Calculated properties

Task: estimate the r2SCAN meta-GGA result for monoclinic YNb₃O₆ in Cm.
Answer: formation energy -2.78 eV/atom

Q: What does r²SCAN+rVV10 give for monoclinic GaS₂ in P2₁?
A: The magnetic moment is 0.00 μB/atom.

Q: What does r2SCAN meta-GGA give for cadmium germanium diphosphide chalcopyrite?
A: The density is 4.57 g/cm³, the energy above competing phases is -18 meV/atom and the cohesive energy is 3.10 eV/atom.
As measured, it has a density of 4.48 g/cm³ (chalcopyrite).

Task: estimate the r²SCAN+rVV10 result for orthorhombic LaScC₂ in Pbam.
Answer: density 5.20 g/cm³, energy above competing phases 144 meV/atom, cohesive energy 6.29 eV/atom and states at Fermi level 0.36 per eV per atom

Task: estimate the r2SCAN meta-GGA result for CoPdCu3Zn3 in R3m.
Answer: largest atomic moment 1.70 μB, magnetisation 0.00 T, size of the spin polarisation at Fermi level 0.00 % and lead of parallel spins over the best other order -21 meV per magnetic atom

Task: estimate the r²SCAN+U result for CoMnTiO4 in Imma.
Answer: formation energy -2.33 eV/atom

Task: estimate the r2SCAN meta-GGA result for orthorhombic TiPtCu₂ in Pmm2.
Answer: volume 13.7 Å³/atom

Task: estimate the r²SCAN+U+rVV10 result for CoMn2S3 in I-42d.
Answer: calculated least direct gap 2.13 eV